Zr2TiMoSi8 [P2]
functional: GGA-PBEsol
remark: doubtful: it includes the strain energy of another functional's geometry
ΔHf: -0.62 eV per atom